* Sn3SeS3 in Cmcm: r2SCAN+rVV10 main component Vzz of the EFG tensor at Se -33.5 ×10²¹ V/m², asymmetry parameter of the electric field gradient at Se 0.11